Task: estimate the the study of a defect in HSE06 (with r2SCAN's lattice and size correction) result for V on Y's site in Y3BiS6 in P21/m.
Answer: E_C − E_D (HSE06) 2.09 eV and defect acceptor charge transition level (CTL) relative to E_V from the HSE06 hybrid functional 1.46 eV

Task: estimate the RPBE result for the KSn3As3(001) surface in No. 62.
Answer: ΔE_ads of undissociated CO2 at the RPBE level -0.14 eV

Q: What does the study of adsorption in HSE06+D4 (starting from r2SCAN's structures) give for the TbCu4Ag(111) surface in No. 216?
A: The HSE06-D4 E_ad of S is -3.15 eV.

Task: estimate the r2SCAN0 result for TcSi7O16 in No. 1.
Answer: formation energy per atom -2.82 eV atom⁻¹

Task: estimate the r²SCAN result for Nd2Ni2In in No. 127 (remark: 4f moments left out).
Answer: magnetic moment per atom 0.00 μ_B/atom

Q: What does HSE06 give for rock-salt-derived Mg2NbN3 in No. 12?
A: The calculated direct band gap is 2.17 eV.

Task: estimate the r²SCAN result for the CaHf2N3(102) surface in No. 62.
Answer: surface formation energy 1.35 J/m^2

Q: What does RPA, on RPBE's structures give for the (0001) surface of LiCaNi2Ge2 in P-3m1?
A: The CO adsorption energy (RPA) is -0.84 eV.

Q: What does r²SCAN give for P in dilute solid solution in δ′-NbN?
A: The enthalpy of solution of P substituting for N is 1.76 eV, the heat of solution of phosphorus on the nitrogen sublattice at the solubility limit is 3.44 eV and the P_N defect relaxation volume ΔV_rel is 10.8 Å^3.

Q: What does r2SCAN+rVV10 give for a neutral V_Ag center in AgInSeS in No. 24?
A: The change in total cell magnetization due to one vacancy is 0.00 Bohr magnetons.

Q: What does r2SCAN+rVV10 give for YB12 in No. 225?
A: The formation energy per atom is -0.27 eV atom⁻¹.

Q: What does r²SCAN give for Pd6S in No. 163?
A: The magnetic moment per atom is 0.00 μ_B/atom.

Q: What does r²SCAN give for Fe5Co4 in I4/mmm?
A: The RMS Fermi velocity v_F,rms is 6.73 10⁵ m/s, the plasma frequency along the a axis is 6.67 eV, the b-axis plasma frequency is 6.67 eV and the plasma frequency for light polarized along c is 6.75 eV.

Q: What does r²SCAN give for CoPt2 in No. 139?
A: The minimum site-exchange energy of two unlike atoms is 0.56 eV.

Task: estimate the r²SCAN result for the Zr4Os2N(100) surface in No. 227.
Answer: surface formation energy 2.33 J/m^2

Task: estimate the r²SCAN result for La8Ir24Al15Sn in No. 35.
Answer: magnetic moment per atom 0.00 μ_B/atom